{"formula": "LiCoRuO4", "sg": "Imma", "xc": "r2SCAN", "mass per unit volume [g/cc]": 5.40, "decomposition energy ΔEd (compound minus competing phases) [meV atom⁻¹]": 105, "cohesive energy Ec [eV/atom]": 4.83, "N(EF) [per eV per atom]": 0.31}
{"formula": "Fe2O(O2)2", "sg": "I422", "xc": "r2SCAN+U", "mass per unit volume [g/cc]": 3.01, "decomposition energy ΔEd (compound minus competing phases) [meV atom⁻¹]": 278}
{"formula": "MgAl2SiO6", "sg": "P21/c", "xc": "r2SCAN", "mass per unit volume [g/cc]": 3.48, "decomposition energy ΔEd (compound minus competing phases) [meV atom⁻¹]": 44, "cohesive energy Ec [eV/atom]": 6.21}
{"formula": "CoMoF5", "sg": "P-1", "xc": "r2SCAN+U", "mass per unit volume [g/cc]": 4.19}
{"formula": "Fe2NbIn", "sg": "P3m1", "xc": "r2SCAN+rVV10", "mass per unit volume [g/cc]": 8.03, "cohesive energy Ec [eV/atom]": 4.64, "N(EF) [per eV per atom]": 0.472}
{"formula": "FeTa3N6", "sg": "Cm", "xc": "r2SCAN", "mass per unit volume [g/cc]": 8.14, "decomposition energy ΔEd (compound minus competing phases) [meV atom⁻¹]": 103, "cohesive energy Ec [eV/atom]": 6.67}
{"formula": "CrMoO3", "sg": "R-3", "xc": "r2SCAN+U", "mass per unit volume [g/cc]": 6.02, "decomposition energy ΔEd (compound minus competing phases) [meV atom⁻¹]": 2}
{"formula": "ZrNbAl", "sg": "P4/nmm", "xc": "r2SCAN", "mass per unit volume [g/cc]": 6.03, "decomposition energy ΔEd (compound minus competing phases) [meV atom⁻¹]": 128, "cohesive energy Ec [eV/atom]": 5.50, "N(EF) [per eV per atom]": 0.64}
{"formula": "AlPO4", "sg": "I41/a", "case": "no spin", "xc": "r2SCAN", "mass per unit volume [g/cc]": 3.05, "cohesive energy Ec [eV/atom]": 5.72, "measured": "AlPO4 (berlinite, P3121): density = 2.62 g/cm³ (298 K)"}
{"formula": "CuPdO2", "sg": "P2/m", "xc": "r2SCAN+U", "mass per unit volume [g/cc]": 7.17}
{"formula": "Ca2Fe6O11", "sg": "R-3m", "xc": "r2SCAN", "mass per unit volume [g/cc]": 3.54, "decomposition energy ΔEd (compound minus competing phases) [meV atom⁻¹]": 93, "cohesive energy Ec [eV/atom]": 5.28}
{"formula": "CuAu5Se3", "sg": "P4/nmm", "xc": "r2SCAN+rVV10", "mass per unit volume [g/cc]": 12.82, "decomposition energy ΔEd (compound minus competing phases) [meV atom⁻¹]": 135, "cohesive energy Ec [eV/atom]": 3.42, "N(EF) [per eV per atom]": 0.39}